DFT results

| Crystal | Symmetry | Case | Theory | Remark | Energy of the cheapest swap of Cu and K [eV] |
|---|---|---|---|---|---|
| KCuZnTe2 | Pnma | elements: Cu and K | DFT-r2SCAN | another defect is cheaper | 2.65 |